Calculated properties

## strontium nickel niobate [P-3m1, #164]
MACE-MPA-0 (machine-learned potential) results
lowest zone-centre optic mode frequency (negative when imaginary): -70.97 cm⁻¹

## V12As3P [Fm-3]
SG4 results
formation energy from the elements: -0.60 eV per atom

## Ca<sub>3</sub>MgN<sub>2</sub>P<sub>2</sub>Zn<sub>2</sub> [Pm, #6]
r2SCAN+D4 results
average electron effective mass: 0.75 m_0

## Cr-Pt compound CrPt<sub>7</sub> [I4/mmm, #139], uniaxially strained by -3% along [001]
SevenNet-l3i5 (machine-learned potential) results
strain energy: 5.384 meV atom⁻¹
stress along the uniaxial loading direction (positive for tension): -3.547 GPa

## S<sub>2</sub>Sc<sub>2</sub>Se [R3m, #160]
GW (G0W0@r2SCAN) results
calculated band gap: 2.49 eV

## Br<sub>2</sub>GaI [C2/m, #12]
PET-OMat-S+D3(BJ) (machine-learned potential) results
remark: without LO-TO splitting
highest-frequency Γ mode without LO–TO splitting: 298 cm⁻¹

## BGaN<sub>2</sub> [P3m1, #156], biaxially strained by -1% in the (0001) plane
SCAN results
average electron effective mass: 0.36 m_0

## InN<sub>4</sub>PZn<sub>2</sub> [I-4, #82]
DFT-HSE06 results
volume: 11.6 Å³ per atom

## BaFeHfLaO<sub>6</sub> [I-4, #82]
DFT-HSE06 results
remark: not the ground state
absorption edge at α = 10 μm⁻¹: 4.599 eV
reflectance at 589 nm: 12.74 %
index of refraction n for 589 nm light: 2.110
extinction coefficient k at 589 nm: 0.000
index of refraction n for 193 nm light: 2.254
extinction coefficient k at 193 nm: 0.537

## Ir2Pb [Pnma]
DFT (LDA) results
volume: 16.7 Å³ per atom

## Ta2Cu3 [I4/mmm]
revTPSS results
remark: doubtful: it includes the strain energy of another functional's geometry
formation energy from the elements: 0.13 eV per atom

## HfAu5Zn4 [P4/mmm], +2% biaxial strain in the (001) plane
MACE-MPA-0 (machine-learned potential) results
volume: 17.0 Å³ per atom

## molybdenum manganese bromide (MoMnBr<sub>5</sub>) [C2/c, #15]
DFT-PBEsol results
remark: doubtful
directionally averaged hole effective mass (harmonic mean): 1.785 m_0

## Ta-Co-Ir compound TaCoIr [P6<sub>3</sub>/mmc, #194]
DFT-HSE06 results
electronic density of states near the Fermi level (within about 0.2 eV): 0.480 states/eV per atom
modulus of rigidity (Hill average): 150.8 GPa
Young's modulus (Voigt–Reuss–Hill average): 389.7 GPa
ν (Hill average): 0.292
polycrystalline longitudinal elastic wave velocity v<sub>l</sub>: 5.410 km/s
transverse elastic wave velocity in the polycrystal: 2.932 km/s

## thallium manganese tin fluoride (Tl<sub>4</sub>MnSnF<sub>12</sub>) [R-3m, #166], biaxially strained by +0.5% in the (0001) plane
DFT-r2SCAN results
volume: 17.4 Å³ per atom

## Pt-Ru-Al compound Pt<sub>2</sub>RuAl<sub>4</sub> [R3m, #160], in the unit cell of Ni<sub>2</sub>RuAl<sub>4</sub>
DFT-r2SCAN results
remark: doubtful: the average over energy may be far from the value at the Fermi level itself, and can even change the other way
electronic density of states near the Fermi level (within about 0.2 eV): 0.510 states/eV per atom